We ran r2SCAN+U on palladium cobaltate delafossite and found that its rms displacement along one axis at 298 K (Co) is 0.048 Å, its rms displacement along one axis at 298 K (Pd) is 0.060 Å and its rms displacement along one axis at 298 K (O) is 0.059 Å.

In experiments on FeSO4 (phase not stated), the static permittivity is 14.2 (288 K). We ran r2SCAN+U and HSE06 on alpha-iron(II) sulfate and found that its static dielectric constant is 7.

We ran DFT (r2SCAN) on Al₂CdSeS₃ in P1 (at 300 kelvin) and found that its median free path (heat carriers) is 150 nm, its median speed (heat carriers) is 2.6 km/s and its median lifetime (heat carriers) is 52 ps.

When YBiP₂O₈ in I-4m2 is calculated with DFT (r2SCAN), the band gap's slope at 300 K is -1.04 meV/K, the band gap's zero point shift is -590 meV, the band gap's shift at 300 K is -768 meV, the band gap's change from 0 to 300 K is -178 meV and the mean electronic permittivity is 3.50.

When Sr₅OS₄ in I4 is calculated with r2SCAN+rVV10 (remark: without LO-TO splitting), the highest zone-center phonon frequency is 272 cm⁻¹.

We ran r2SCAN+rVV10 on CaSr₂Ba₃Te₆ in C2/m and found that its rms displacement along one axis at 298 K (Ba) is 0.110 Å, its rms displacement along one axis at 298 K (Sr) is 0.110 Å, its rms displacement along one axis at 298 K (Ca) is 0.119 Å and its rms displacement along one axis at 298 K (Te) is 0.108 Å.

When PdPS in Pbcn (at 300 K) is calculated with r2SCAN+rVV10, the median speed (heat carriers along the best direction) is 2.9 km/s and the median lifetime (heat carriers along the best direction) is 45 ps.

We ran DFT (r2SCAN) on CaPd5As2 in Immm and found that its superconducting gap is 0.91 meV, its gap spread is 44 %, its London penetration depth is 81 nm, its coherence length is 38 nm, its Sommerfeld coefficient with phonon enhancement is 27 mJ/(K² mol of formula units) and its states of both spins at Fermi level is 0.76 per eV per atom.

When p-type carriers in BiInPd₂Zr₂ in I-42d is calculated with r2SCAN + SOC (remark: The undoped crystal's own electrons and holes change the coefficient by 10 μV/K or more up to 10¹⁹ per cm³ at 600 K and up to 10²⁰ at 900 K, and the second set's often at heavier doping and lower temperature too. Those values, of which some even have their sign reversed, hang on the gap, and on giving electrons and holes the same relaxation time. HSE06 gives these bands a gap of 0.56 eV), the Seebeck coefficient at 900 K (doping 1e+18 per cm³) is -110 μV/K, the Seebeck coefficient at 900 K (doping 1e+19 per cm³) is -15 μV/K, the Seebeck coefficient at 900 K (doping 1e+20 per cm³) is 297 μV/K and the Seebeck coefficient at 900 K (doping 1e+21 per cm³) is 161 μV/K.

We ran r2SCAN+rVV10 on stannous sulfate in P-1 and found that its highest phonon frequency is 1230 cm-1, its highest longitudinal phonon frequency at gamma is 1230 cm-1, its mean phonon frequency is 454 cm-1, its Debye temperature of the mean phonon frequency is 870 K, its widest phonon gap is 319 cm-1 and its zero point energy is 84.3 meV/atom.

We ran DFT (r2SCAN) on NaH₄PO₈S in P2₁ and found that its refractive indices for light polarised (at θ = 29° from z and φ = 0° from x) is 1.480, its refractive indices for light polarised (along b) is 1.525 and its refractive indices for light polarised (at θ = 61° from z and φ = 180° from x) is 1.528.

We ran DFT (r2SCAN) on Sc₄YLa₃O₁₂ in Pm and found that its isochoric specific heat at 298 K is 0.458 J/(g K).